DFT results

Hf in P63/mmc, Rh on Hf's site at the I2 stacking fault on (0001)
functional: PBEsol on r²SCAN geometries
remark: not checked against measurements; a lower structure may be missing
segregation energy at the site closest to the fault plane (negative = bound): -0.033 eV
E_seg at the most stable site near the fault, negative for binding: -0.170 eV

gas-phase reaction between B(CH₃)₃ and atomic F yielding B(CH₂)(CH₃)₂ and HF by abstraction
functional: ωB97X-D3(BJ)
reaction entropy ΔS_r (298 K, 1 bar): 23.1 J/(mol K)
change in zero-point energy on reaction: -7.8 kJ/mol

adsorbate-free Mo(110), intact adsorbed Al(NMe2)3, coverage 0.89 per nm²
functional: r²SCAN on r²SCAN+rVV10 geometries
post-adsorption work function φ: 3.10 eV

amorphous GaZnO_x (Ga/Zn = 1/1), Zn atom (bonded to 4 O; 2.90 Å from the defect) (the lower in coupling of 2 such) at interstitial H (charge -1; as H on metal; nearest metals Zn at 1.6 Å, Zn at 1.8 Å, Ga at 2.8 Å, Zn at 2.9 Å and Zn at 2.9 Å)
functional: LAK on r²SCAN geometries
remark: such values missed their lab check; a learned potential made the glass; usually not the lowest form at this charge
C_Q (e²qQ/h) of ⁶⁷Zn: -18.0 MHz

baddeleyite-type hafnium oxide, La_{Hf}-W_{Hf} complex, charge -1, spin 1, about C1 symmetry, nucleus: Hf with 7 O at 1.98 to 2.35 Å, 3.46 Å from the atom with the most spin
functional: DFT-HSE06
remark: hardly checked against measurements for such a metal; the isotropic part lacks core polarization
¹⁷⁷Hf HFC principal value A_ii (lowest in magnitude): 4.44 MHz
¹⁷⁷Hf principal hyperfine coupling constant (middle by magnitude): 4.94 MHz
¹⁷⁷Hf principal hyperfine coupling constant (largest in magnitude): 5.97 MHz

amorphous InGaZnO_x (In/Ga/Zn molar ratio 3/1/2), O atom (bonded to 2 In, 1 Ga and 1 Zn; to 1 In, 1 Ga and 1 Zn without the defect; 3.44 Å from the defect) at an O vacancy with one H 2.1 Å away (charge -1; as H on metal; the missing O was bonded to 3 In; the metals nearest to the vacant site are In at 1.8 Å, In at 2.1 Å, In at 2.5 Å, In at 3.7 Å and In at 3.7 Å)
functional: DFT-r2SCAN
remark: not checked against measurements; a learned potential made the glass; the structure isn't a minimum in HSE06; it may ionize in a larger cell; metals trap two of the electrons, and in HSE06 such forms are almost never as stable as charge +1; without the cell's charged background, about 0.2 eV higher per unit of positive charge; with the core hole its sign may differ
O 1s XPS binding energy shift (initial-state approximation) referenced to the mean of all O sites in the defect-free film: -0.21 eV
O 1s binding energy shift without final-state effects, relative to the same atom in the absence of the defect: 0.13 eV

monoclinic zirconia, Oᵢ-Oᵢ complex, charge +1, at a 3-fold site of O, C1 symmetry
functional: PBEsol at r²SCAN's lattice
shortest O–O bond length at the defect: 1.393 Å
2nd-shortest O-O bond length at the defect: 1.466 Å

InGaZnO4 in P2/m, Sn on Ga's site next to a vacancy of Ga, with its cations ordered, net spin 2 μB at charge 0 and 1 μB at charge -1
functional: DFT-r2SCAN
remark: one charge is never the lowest (negative U); the spin is unsure; such values missed their lab check
Franck–Condon energy E_FC in final charge state 0, from the ground-state geometry of initial charge state -1: 0.36 eV
S_HR in charge state 0, from the geometry of charge state -1: 7.0
effective phonon energy ħΩ in charge state 0, along the 0/-1 configuration coordinate: 31 meV
Franck–Condon energy E_FC in final charge state -1, from the ground-state geometry of initial charge state 0: 0.39 eV
S_HR in charge state -1, from the geometry of charge state 0: 7.5
effective phonon energy ħΩ in charge state -1, along the 0/-1 configuration coordinate: 34 meV